Calculated properties

## SbBN2 in Pmma, orthorhombic
DFT (LDA) results
remark: doubtful: it includes the strain energy of another functional's geometry
formation energy per atom: -0.01 eV/atom

## Hf4TiO10 in C2/m
MACE-MPA-0 (machine-learned potential) results
formation energy per atom: -3.50 eV/atom

## AlHfC2 in P4/mmm, tetragonal
DFT-PBEsol results
formation energy per atom: -0.09 eV/atom

## SnAl2SrO6 in I-42m, tetragonal
DFT-r2SCAN results
formation energy per atom: -2.68 eV/atom

## CdPTe3 in C2/m, monoclinic
PET-OMAD-S+D3(BJ) (machine-learned potential) results
formation energy per atom: 0.01 eV/atom

## ordered W0.5Mo0.5O3 in Pmma, orthorhombic, ordered Pmma structure with 67% unlike-atom pairs
DFT-PBEsol results
formation energy per atom: -2.10 eV/atom

## rutile WO2 in P42/mnm, tetragonal
TPSS results
remark: doubtful: it includes the strain energy of another functional's geometry
formation energy per atom: -1.80 eV/atom
observed: WO2 (P21/c): formation enthalpy -570 kJ/mol (298 K)

## InGaTe3 in R3c
DFT-PBEsol results
remark: doubtful: it includes the strain energy of another functional's geometry
formation energy per atom: -0.14 eV/atom

## Ni4AgCuSb2 in Pm
DFT-r2SCAN results
remark: doubtful: it includes the strain energy of another functional's geometry
formation energy per atom: 0.05 eV/atom

## GeZrO4 in Pc, monoclinic
DFT-r2SCAN results
remark: doubtful: it includes the strain energy of another functional's geometry
formation energy per atom: -2.79 eV/atom

## Au3CsS2 in P-3m1, trigonal
DFT-PBEsol results
formation energy per atom: -0.46 eV/atom

## TaRuBa2O6 in P4/mmm, tetragonal
revTPSS results
remark: doubtful: it includes the strain energy of another functional's geometry
formation energy per atom: -2.48 eV/atom

## InBN2 in Pmma, orthorhombic
DFT (LDA) results
remark: doubtful: it includes the strain energy of another functional's geometry
formation energy per atom: -0.32 eV/atom

## TlAgSe2 in R-3m, rhombohedral
PET-OMat-S (machine-learned potential) results
formation energy per atom: -0.14 eV/atom

## ordered Sn0.5Si0.5O2 in Cmmm, orthorhombic
MS2 results
formation energy per atom: -2.07 eV/atom

## Co4Nb2TaTi in Amm2, orthorhombic
DFT-PBEsol results
formation energy per atom: -0.22 eV/atom